* A15 Mo3Sn (Pm-3n), Hf substituting for Mo, 1 in 24: r²SCAN substitution energy -0.7 eV
* CaRuFeP2 (I-4m2), As substituting for P, 1 in 10: r2SCAN+rVV10 substitution energy 0.8 eV
* HfSn$_{3}$S$_{7}$Se (R3m), Ga-on-Sn substitution (GaSn), on 1 of 12 sublattice sites: r²SCAN substitution energy 0.9 eV
* monoclinic yttrium(III) oxide (C2/m), Cd-on-Y substitution (CdY) (site 1 of 3), on 1 of 18 sublattice sites: AM05 (remark: doubtful: it includes the strain energy of another functional's geometry) substitution energy 8.1 eV
* LaAg$_{2}$Sn (P6$_{3}$/mmc), Pb-on-Sn substitution (PbSn), on 1 of 8 sublattice sites: HSE substitution energy 0.4 eV
* Nb$_{13}$Rh$_{3}$ (Amm2), Pt-on-Rh substitution (PtRh) (next to 11 Nb and 3 Rh), on 1 of 6 sublattice sites: r2SCAN+D3(BJ)-ATM substitution energy -0.4 eV
* Rb$_{2}$SeBr$_{4}$ (I4/mmm), I-on-Br substitution (IBr), on 1 of 16 sublattice sites: GGA-PBEsol substitution energy 0.3 eV
* B$_{13}$C$_{2}$ (R$\bar{3}$m), N-on-B substitution (NB) (next to 5 B and 1 C), on 1 of 52 sublattice sites: r²SCAN substitution energy 0.3 eV
* Ba2CuO3 (Immm), Y substituting for Ba, 1 in 10: GGA-PBEsol (remark: doubtful: a missing or small moment may come from starting with too little spin, or none) substitution energy -1.8 eV
* L12 CrPt$_{3}$, Ag-on-Cr substitution (AgCr), on 1 of 8 sublattice sites: r²SCAN (remark: doubtful) substitution energy 1.3 eV
* ordered Mg$_{0.25}$Zn$_{0.75}$S$_{0.5}$Se$_{0.5}$ (P3m1), Ga-on-Zn substitution (GaZn) (site 4 of 6), on 1 of 18 sublattice sites: MACE-MPA-0 (machine-learned potential) substitution energy 0.5 eV
* monoclinic Cu$_{2}$SiS$_{3}$, Ag-on-Si substitution (AgSi), on 1 of 6 sublattice sites: LDA (remark: doubtful: it includes the strain energy of another functional's geometry) substitution energy 2.2 eV
* D022 tantalum trialuminide (I4/mmm), Pt-on-Al substitution (PtAl) (site 2 of 2), on 1 of 27 sublattice sites: WC (remark: doubtful: it includes the strain energy of another functional's geometry) substitution energy -0.9 eV
* Mn$_{2}$FeSn$_{3}$ (Cmmm), Cd-on-Sn substitution (CdSn) (site 1 of 2), on 1 of 18 sublattice sites: LDA (remark: doubtful: it includes the strain energy of another functional's geometry) substitution energy 1.3 eV
* Sc5Si3 (P63/mcm), Cu substituting for Si, 1 in 12: r²SCAN substitution energy 2.1 eV
* RbSr$_{2}$BiO$_{5}$ (Immm), F-on-O substitution (FO) (6-fold site), on 1 of 20 sublattice sites: GGA-PBEsol substitution energy -0.7 eV
* Ta$_{2}$Nb$_{10}$Sn$_{3}$As (Pmmm), Ga-on-Sn substitution (GaSn) (next to 12 Nb), on 1 of 6 sublattice sites: SevenNet-l3i5 (machine-learned potential) substitution energy -0.1 eV
* cubic magnesium peroxide, Co-on-Mg substitution (CoMg), on 1 of 16 sublattice sites: r2SCAN+rVV10 substitution energy 3.6 eV
* KTlTe$_{5}$ (Cm), Hg-on-Tl substitution (HgTl), on 1 of 4 sublattice sites: r2SCAN+rVV10 substitution energy 1.1 eV
* HfZr$_{4}$TiN$_{6}$ (P4mm), Se-on-N substitution (SeN) (site 6 of 6), on 1 of 24 sublattice sites: r2SCAN+SOC (remark: doubtful: it includes the strain energy of another functional's geometry) substitution energy 4.8 eV
* La$_{5}$Ru$_{2}$Sn (Fmmm), Y-on-La substitution (YLa) (4-fold site), on 1 of 20 sublattice sites: HSE (remark: doubtful: it includes the strain energy of another functional's geometry) substitution energy -0.1 eV
* In$_{3}$Al$_{3}$P$_{5}$Sb (Pm), Mg-on-In substitution (MgIn) (next to 3 P and 1 Sb), on 1 of 6 sublattice sites: HSE (remark: doubtful: it includes the strain energy of another functional's geometry) substitution energy -0.1 eV
* L21 Co$_{2}$FeAl, Pt-on-Co substitution (PtCo), on 1 of 16 sublattice sites: HSE (remark: doubtful: it includes the strain energy of another functional's geometry) substitution energy -1.9 eV
* CdHg3Te4 (P-4m2), Ga substituting for Hg (site 2 of 2), 1 in 12: r2SCAN+rVV10+SOC (remark: doubtful: it includes the strain energy of another functional's geometry) substitution energy 0.3 eV
* UAu$_{2}$Sn (R$\bar{3}$m), Al-on-Sn substitution (AlSn), on 1 of 8 sublattice sites: GGA-PBEsol substitution energy -0.1 eV
* delta-Pd$_{2}$Al$_{3}$, Ni-on-Al substitution (NiAl) (11-fold site), on 1 of 27 sublattice sites: r²SCAN (remark: doubtful) substitution energy 1.8 eV
* L12 Pt$_{3}$Ag, Y-on-Ag substitution (YAg), on 1 of 8 sublattice sites: PET-MAD-S 1.6 (machine-learned potential) substitution energy -4.1 eV
* Sc$_{5}$Co$_{2}$Te (Fmmm), Ta-on-Sc substitution (TaSc) (4-fold site), on 1 of 20 sublattice sites: r²SCAN substitution energy 0.2 eV
* ordered In$_{0.75}$Ga$_{0.25}$As$_{0.25}$Sb$_{0.75}$ (R3m), Pb-on-In substitution (PbIn) (next to 3 As and 1 Sb), on 1 of 12 sublattice sites: HSE substitution energy 1.0 eV
* Ba3SiO5 (I4/mcm), Mo substituting for Si, 1 in 4: HSE substitution energy 5.5 eV
* TiMoMn$_{4}$ (F$\bar{4}$3m), Cu-on-Mn substitution (CuMn), on 1 of 16 sublattice sites: LDA (remark: doubtful: it includes the strain energy of another functional's geometry) substitution energy 0.6 eV
* Cu$_{2}$ZnAsS$_{4}$ (I$\bar{4}$2m), P-on-S substitution (PS), on 1 of 16 sublattice sites: r²SCAN substitution energy 0.7 eV